DFT results

Al4PtCaSi2 (P-3m1) by DFT-r2SCAN => net magnetic moment μ 0.0 μ_B/atom
PrRu2B2 (Fddd), (111) surface by RPBE => ΔE_N (RPBE) -0.82 eV
IrSrBa (F-43m) by DFT-PBE => E_form -0.1 eV per atom
LiBaH3 (lithium barium hydride) (Pm-3m), element: H, temperature: 600, vacancies: 2 by PET-MAD, by classical dynamics => activation energy of hydrogen self-diffusion with 2% vacancies on the hydrogen sublattice from molecular dynamics with a universal machine-learning interatomic potential 0.44 eV
InNi4Pr (F-43m) by a learned potential, at 300 K with vibrations, on a structure that the potential relaxed and DFT didn't => finite-temperature volume V at 300 K (MLIP, vibrations included) 15.04 A^3/atom
Mg2Sc (P63/mmc) by DFT-r2SCAN => E_form 0.0 eV per atom
ordered Mg0.8Zn0.2O (I4/m) by DD-RSH-CAM with spin-orbit coupling => calculated DD-RSH-CAM minimum direct gap minus fundamental gap 0.29 eV
Al4Re5Si6 (I4) by DFT-r2SCAN => cell volume per atom 13 A^3/atom
Nb3Ru2CuSn3 (Cc) by DFT-r2SCAN => shear modulus 66 GPa, Young modulus 174 GPa
Y4Sb3 (I-43d) by DFT-PBE => net magnetic moment μ 0.0 μ_B/atom
AuPt7O16 (C2/m) by DFT-r2SCAN (remark: the magnetic order is undecided) => highest magnetic moment on any atom 0.33 μ_B, magnetization 0.04 T, energetic preference for ferromagnetism over the lowest-lying alternative ordering 9 meV per magnetic atom
L12 PbPt3 (Pm-3m) by r²SCAN+rVV10 => ρ 19.46 g/cm3, energy above the convex hull of competing phases 17 meV/atom, E_coh per atom 5.49 eV per atom, density of states at the Fermi level 0.29 per eV per atom
OsLi2O5 (I4mm) by r²SCAN+rVV10 => E_form -1.5 eV per atom
GdOSe (I4/mmm) by DFT-r2SCAN => cell volume per atom 20 A^3/atom
AlTaO4 (Cmmm) by r²SCAN+rVV10 => net magnetic moment μ 0.0 μ_B/atom
NV⁻ in diamond with side Si at (−1.4, +0.4, +1)% strain by PBE spin-spin tensor => D 3181 MHz, transverse anisotropy parameter E 363 MHz